Calculated properties

## Ga0.0625In0.9375As/In0.375Al0.625As0.5625P0.4375 heterojunction (substrate: In0.625Al0.375As(001))
HSE06 + spin-orbit coupling results
conduction band step from the first layer to the second layer: 0.910 eV
valence band step from the second layer to the first layer: 0.423 eV
calculated band gap Eg of the first layer: 0.341 eV
calculated band gap Eg of the second layer: 1.67 eV

## MnP-type NiSi in Pnma
r²SCAN results
calculated electronic band gap: 0.00 eV
experiment: band gap 0 eV (metallic, no gap)

## hafnium digermanide (010) (Cmcm)/mercuric fluoride (110) (Fm-3m)
r2SCAN+rVV10 results
remark: this method failed a lab check: work of separation
interfacial work of separation: 3.74 J/m^2

## barium stannate (100) (Pm-3m)/lanthanum fluorosulfide (001) (P4/nmm)
r2SCAN+rVV10 results
interfacial work of separation: 1.09 J/m^2
shortest film–substrate distance: 2.53 Å
interfacial dipole shift: -0.564 eV